Simulation summary

AlN (aluminum nitride), substitutional Sc on the Al site adjacent to substitutional Li on the Al site, charge +1, spin 3/2, about Cs symmetry, nucleus: Al with 4 N at 1.87 to 1.89 Å, 5.1 Å from the atom with the most spin, mean of 2 alike by HSE06 => aluminum-27 nuclear quadrupole coupling eQV_zz/h 3.73 MHz, EFG asymmetry parameter η 0.47, integrated spin magnetization in the atom's Voronoi volume -0.004 electrons, s contribution to the site's PAW-sphere spin magnetisation -0.003 electrons, net p-electron spin within the atom's projector augmented-wave sphere -0.005 electrons, integrated d spin density inside the atomic PAW sphere 0.004 electrons